Simulation summary

Within RPBE//rev-vdW-DF2, CH adsorbed on W(110) (remark: the same calculation in rev-vdW-DF2 missed its lab check) is found to have a ΔEf [CH4(g)/H2(g) reference] of 0.23 eV.
Within RPBE//rev-vdW-DF2, Mo(PF3)5 adsorbed on Mo(110) with an N precoverage of 4.6 nm⁻² (surface cell area 1.75 nm²) (remark: the same calculation in rev-vdW-DF2 missed its lab check on clean surfaces; the layer rearranges into a higher form than its reference, and a lower one may exist; an adsorbed state may be short-lived; the search may have missed a lower arrangement of the layer) is found to have an E_f (vs. Mo(s), HF(g), PH3(g), H2(g)) of -5.24 eV.